DFT results

We ran LDA on Cs2Pd2PtSe4 (space group Fmmm) and found that its energy relative to the composition-weighted average of Cs2Pd3Se4 and Cs2Pt3Se4 in their Fmmm forms is -2.783 meV per atom.